parallel bilayer of SnS2 on ZrS2 in AbC CaB stacking, bottom-up stacking notation, uppercase anions, strained into a commensurate 1×1 cell | HSE06-D3(BJ) on r²SCAN+rVV10 geometries (remark: not checked against measurements; sensitive to the layer spacing, which this method didn't relax) | energy difference ΔE from the AbC AbC configuration 115.15 meV per unit cell
AbC BcA-stacked parallel SnSe₂-on-ZrSe₂ heterobilayer, bottom-up stacking notation, uppercase anions, strained into a commensurate 1×1 cell | rev-vdW-DF2 (remark: not checked against measurements; sensitive to the choice of valence shells) | energy difference ΔE from the AbC AbC configuration 23.89 meV per unit cell | vertical distance between the nearest atomic planes of adjacent layers 3.088 Å